First-principles data

orthorhombic SbAsTe3 [Pnma, orthorhombic] by HSE06 hybrid DFT => calculated bandgap 0.72 eV
Li2CrVO4 [P2/m] by HSE06 hybrid DFT => calculated bandgap 2.50 eV
triclinic C16H14N2NiO5 [P-1, triclinic] by HSE06 hybrid DFT => calculated bandgap 3.45 eV
rhombohedral PaHCl2 [R3m, rhombohedral] by HSE06 hybrid DFT => calculated bandgap 0.18 eV